Simulation summary

Substitutional cobalt on the silicon site (Co_Si) in 4H-SiC in P6_3mc, #186 (4H polytype, charge 0, spin 1/2, on the hexagonal site of Si, about Cs symmetry, nucleus: C with 3 Si at 1.88 to 1.90 Å and 1 Co at 1.93 Å, 1.93 Å from the atom with the most spin) was studied in PBEsol on HSE06 geometries (remark: may be spin-contaminated), where its isotropic ¹³C hyperfine coupling a equals -7.59 MHz, its axial ¹³C hyperfine coupling b (A∥ = a + 2b) equals -2.40 MHz and its net spin on the atom (in its Voronoi cell) equals 0.004 electrons.